PBEsol gives AlB2-type YB$_{2}$ (P6/mmm, No. 191) a resistivity times mean free path, ρλ (along c) of 14.04 10⁻¹⁶ Ω m².
PBEsol predicts that anti-rutile Ti$_{2}$N has a resistivity times mean free path, ρλ (along c) of 7.423 10⁻¹⁶ Ω m².